When LaMg4Pd in Pmma is calculated with anisotropic Eliashberg theory in r²SCAN, the anisotropic Eliashberg Tc with the r2SCAN functional (incl. SOC correction, if any) is 0.6 K.
When Mo2C in P-31m, No. 162 is calculated with anisotropic Eliashberg theory in r²SCAN, the anisotropic Eliashberg Tc with the r2SCAN functional (incl. SOC correction, if any) is 15.4 K.
When Sc2RuIn in Fm-3m, No. 225 (spin-orbit: if heavy) is calculated with anisotropic Eliashberg theory in r²SCAN, the anisotropic Eliashberg Tc with the r2SCAN functional (incl. SOC correction, if any) is 0.0 K.
We ran anisotropic Eliashberg theory in r²SCAN on Ti3C2N in P-3m1, No. 164 (spin-orbit: if heavy) and found that its anisotropic Eliashberg Tc with the r2SCAN functional (incl. SOC correction, if any) is 0.0 K.